First-principles data

the gas-phase dissociation CrO2F → CrO2 + F | CCSD(T)//ωB97X-D3(BJ) (remark: not checked against measurements; some of this molecule's thresholds have a large triples correction; spin-contaminated) | BDE(0 K): 5.03 eV
gas-phase dissociation TeMeCl → TeMe + Cl | r²SCAN-D4//ωB97X-D3(BJ) (remark: not checked against measurements) | BDE(0 K): 2.63 eV